Calculated properties

Q: What does r2SCAN give for NaNbS<sub>2</sub> (P6<sub>3</sub>/mmc, no. 194)?
A: The mass density is 4.18 g/cm³, the ΔE vs. competing phases is -70 meV atom⁻¹ and the E<sub>coh</sub> is 4.79 eV atom⁻¹.

Task: estimate the r2SCAN result for Li2NiTiO4 (I-4m2).
Answer: magnetic moment per atom 0.00 μB per atom